AlAgSe$_{2}$ in P3m1
functional: r²SCAN
remark: without LO-TO splitting
highest zone-center phonon: 362 cm-1

SnSr$_{3}$O$_{4}$ in Amm2
functional: HSE06
remark: without LO-TO splitting
highest zone-center phonon: 486 cm-1

Co$_{4}$IrTi in F-43m
functional: GGA-PBEsol
calculated band gap: 0.0 eV

Nb4Mo in I4/m
functional: PET-OMAD-S (machine-learned potential)
remark: without LO-TO splitting
highest zone-center phonon: 212 cm-1